crystal & symmetry & system & method & remark & result & experiment \\
\hline
monoclinic Ni4GeSi3 & P21 & - & DFT (PBEsol) & - & formation energy -0.53 eV/atom & - \\
trigonal TaCrSiC & P-3m1 & at 15 GPa & DFT (PBEsol) & - & volume 11.3 Å³/atom & - \\
Ba2FeMoO6 & I4/mmm & - & PBE+U & - & density of states within about 0.4 eV of the Fermi level 0.192 states/eV per atom; spin polarisation near the Fermi level -85.46 %; largest spin moment on one atom 3.976 μB & ordered moment 0.38 μB (tetragonal double perovskite, for Fe, 290 K, at room temperature, not the low-temperature moment, neutron diffraction) \\
trigonal In3Ga3N4As2 & P3m1 & +1.5% uniaxial strain along [0001] & DFT (PBEsol) & - & density of states within about 0.4 eV of the Fermi level 0.184 states/eV per atom; energy relative to the unstrained cell 1.816 meV/atom; uniaxial stress, positive in tension 2.350 GPa & - \\
CoCu4In & Cmc21 & - & DFT (PBE) & - & volume 13.6 Å³/atom & - \\
Ge2ZrSnO6 & R3m & -1% biaxial strain in the (10-10) plane & DFT (PBEsol) & - & electron effective mass 0.71 m_e & - \\
ZrAg5 & F-43m & - & DFT-LDA & - & density of states within about 0.2 eV of the Fermi level 0.653 states/eV per atom & - \\
Mo2SeTe3 & P3m1 & - & DFT (PBE) & - & hole mass (harmonic mean over directions) 1.344 m_e & - \\
rhombohedral Al2NP & R3m & - & PBE+D3(BJ) & without LO-TO splitting & highest zone-center phonon 649 cm-1 & - \\
tetragonal YIn2GaN4 & I4/mmm & - & MACE-MPA-0 (machine-learned potential) & - & formation energy -0.30 eV/atom & - \\
monoclinic MgCdW2O8 & P2 & - & DFT (PBE) & - & volume 12.1 Å³/atom & - \\
monoclinic AgBO2 & P21/c & - & DFT (PBEsol) & doubtful & hole mass (harmonic mean over directions) 3.509 m_e & - \\